Calculated properties

Within r²SCAN, ordered CuBSe0.5S1.5(30-1) surface (C2) (outermost layer S, subsurface Cu) is found to have a change in distance of the outermost S atoms from the slab midplane on relaxation of 0.20 Å.
Sn on In's site in AgZn2InTe4 (I-42m) was studied in r²SCAN+rVV10 with HSE06 band edges, where its zero-phonon line energy E_ZPL for capture of a hole by the defect with charge 0 equals 0.99 eV, its relaxation energy for hole capture in charge state 0 equals 0.23 eV, its mean phonon energy of the q → q + 1 hole-capture transition with q = 0 equals 15 meV, its lower limit of the Huang-Rhys parameter for hole capture at q = 0 equals 14.9, its classical barrier for nonradiative hole capture in charge state 0 equals 0.64 eV and its PL peak position for radiative hole capture by the 0 charge state equals 0.76 eV.
In4Sr(010) surface (C2/m) (outermost layer In4Sr, subsurface In4Sr) was studied in r²SCAN, where its azimuthally averaged tensile surface stress equals 0.5 N/m.
The (0001) surface of SrSnSi3O9 (P-6c2) (ending in half a plane of SrSn over 3 O) was studied in r²SCAN, where its E_surf equals 1.7 J/m^2.
Within r²SCAN with HSE06 band edges, Se on Ga's site in Ga2GeSe (I-42d) is found to have a (+/0) thermodynamic transition level above the valence band edge of 0.18 eV, a (+/0) thermodynamic transition level below the conduction band edge of 1.02 eV, a (0/-) thermodynamic transition level above the valence band edge of 0.52 eV and a (0/-) thermodynamic transition level below the conduction band edge of 0.67 eV.
Interstitial H in BaPd(SO4)2 (C2/m) (in the growth that favours it most) was studied in r²SCAN with HSE06 band edges, where its formation energy with the Fermi level at midgap equals 1.10 eV.
NiCo3La2P4(100) surface (P-4m2) (outermost layer LaCo2P2, subsurface LaCoNiP2) was studied in r²SCAN, where its work function Φ equals 3.7 eV.
Within r²SCAN with HSE06 band edges, a germanium-for-antimony substitution in cesium hexafluoroantimonate (R-3) (remark: further charges may be stable) is found to have a luminescence band width at 300 K for capture of an electron by the defect with charge 0 of 0.99 eV.
Antisite strontium on the indium sublattice in double perovskite TaInSr2O6 was studied in r²SCAN with HSE06 band edges (remark: further charges may be stable), where its number of unpaired electrons (q = +1) equals 0.00, its number of unpaired electrons (q = 0) equals 1 and its number of unpaired electrons (q = -1) equals 0.00.
Within r²SCAN, CuMg4La(10-10) surface (P-62m) (outermost layer LaMg2Cu, subsurface Mg) is found to have a work function Φ of 3.3 eV.
Within r²SCAN+rVV10 with HSE06 band edges, a copper interstitial defect in palladium iodate (Pbca) (equilibrated with the crystal's decomposition phases) is found to have a formation energy with the Fermi level at midgap of 2.62 eV.
Within r²SCAN, the (010) surface of Zr3PbO (Cmcm) (ending in half a plane of Pb over 2 Zr) is found to have an azimuthally averaged tensile surface stress of 3.0 N/m.
ordered Sb2Se1.5S1.5(001) surface (P21/m) (outermost layer Se, subsurface Sb and S and, on the other side, outermost layer Se, subsurface Sb and Se) was studied in r²SCAN+rVV10, where its average surface energy equals 0.21 J/m^2 and its directionally averaged mean tensile surface stress f equals 0.2 N/m.
Within r²SCAN, Co16Nb6Si7 G phase(111) surface (outermost layer 3 Co, subsurface Co) is found to have a work function Φ of 4.3 eV.
Within r²SCAN+rVV10 with HSE06 band edges, Br on Se's site in α-GeSe (Pnma) is found to have a (+/-) thermodynamic transition level above the valence band edge of 1.22 eV and a (+/-) thermodynamic transition level below the conduction band edge of 0.14 eV.
Within HSE, Ca(H2PO4)2·H2O(-123) surface (P-1) (outermost layer H, subsurface H (out of CaH4O5), O (out of HPO2), H2O (out of CaH4O5), O (out of PO2), PO (out of PO2), H, CaH2O4 (out of CaH4O5), HPO (out of HPO2), HPO2, CaH3O5 (out of CaH4O5) and PO2, from the bulk band edges) is found to have an EA of 0.5 eV.